crystal, symmetry, case, method, remark, Ti 2p core-level shift relative to the perfect crystal [eV], initial-state contribution to the Ti 2p core-level shift relative to the perfect crystal [eV], final-state term of the Ti 2p CLS (referenced to the defect-free bulk) [eV]
tetragonal strontium titanium oxide, "I4/mcm, #140", "Tc at the Ti position (Tc_{Ti}), charge +3, atom: Ti with 6 O at 1.93 to 2.00 Å, 5.5 Å from the defect", r²SCAN ΔSCF, "such values missed their lab check, which had only other elements", 0.10, 0.08, 0.02